DFT results

[HISS] Ti₅In₂Bi(100) slab (I4/mmm), 10.4 Å film: DOS within ~0.2 eV of E_F = 0.505 states/eV per atom
[HSE12s] cubic TlMnCl₃, Liᵢ⁰ defect, 30-atom cell: calculated largest gap near E_F = 4.164 eV, calculated energy of the lowest unoccupied state relative to the highest occupied state = 0.382 eV, net spin magnetic moment per cell = 1 μB, maximum local spin moment = 4.612 μB
[HISS] Ru₃CuAl₆ (C2), Mn_Cu defect, 1 in 4: DOS within ~0.4 eV of E_F = 0.211 states/eV per atom
[MS-B86bl] AuIn₈(110) slab (I4/mmm), 13.9 Å film: WF = 4.00 eV